First-principles data

tetragonal scandium protactinium fluoride ScPaF₈ (P422) / r2SCAN+rVV10 / net spin moment 0.00 μ_B/atom
trigonal potassium niobium tungsten oxide KNbWO₆ (P3) / DFT-r2SCAN / net spin moment 0.00 μ_B/atom